DFT results

The reaction O-H* + O-SiHCl2* → (O)2SiHCl* + HCl (later ligand exchange; following O-H* + SiHCl3 → O-SiHCl2* + HCl; the grafted Si is bonded to one O of the surface) on amorphous InGaZnO$_4$ with a surface OH concentration of 6.9 per nm² (in-plane supercell area 1.16 nm²) was studied in ωB97M-V//r2SCAN+rVV10 (remark: not checked against measurements; may be largely strain; one patch of a glass that a learned potential made), where its reaction energy (to the separated products) equals 0.24 eV, its reaction energy (to the adsorbed products, before desorption) equals -0.16 eV and its desorption energy of the gaseous product equals 0.40 eV.
Within LDA on rescaled PBEsol geometries, the close-packed steps (A and B in turn) on the (0001) surface of Ru [P63/mmc] (unreconstructed, one layer high, from the vicinal (01-16) surface with terraces 7.0 Å wide, mean of two alternating steps) (remark: such dipoles came out smaller than the few measured ones) is found to have a step dipole moment per period (positive if it lowers the work function) of 0.196 D.
Within rev-vdW-DF2, the band of the rock of CH3 bonded to Si (mixed with the bend of OH bonded to Si; antisymmetric Si-C stretch of CH3 bonded to Si; the highest in wavenumber of 3 such; 14 modes per cell) on α-cristobalite SiO2(101) with 2.4 OSiMe3 and 2.4 OH per nm² (1.6 nm² cell) (remark: such values missed their lab check in r2SCAN+rVV10; one of several forms of this termination) is found to have a harmonic wavenumber (intensity-weighted mean) of 842 cm-1.
Within r2SCAN+rVV10, the etch step (*Si)(*SiH)2SiF + HCl(g) → (*SiH)2SiClF + *SiH (HCl breaking the Si-Si back bond) on Si(110) with a single hydrogen atom chemisorbed on each first-layer silicon atom (A$_{cell}$ = 1.25 nm²) (remark: this method missed its lab check on barriers) is found to have an activation barrier (from the adsorbed state) of 2.08 eV, a transition-state energy (relative to the separated reactants) of 1.85 eV and a reverse barrier of 2.48 eV.